Computed values

the gas-phase reaction ZrCl3(OSiH3) → ZrCl2(OSiH3) + Cl was studied in PBE0-D3(BJ), where its Zr-Cl distance to the leaving ligand in the reactant equals 2.335 Å, its total Wiberg-Mayer bond order to the leaving ligand equals 1.00, its relaxed force constant of the bond that breaks equals 236 N/m, its Bader charge on the leaving ligand in the reactant equals -0.62 e and its electronic dissociation energy to unrelaxed fragments equals 512 kJ/mol.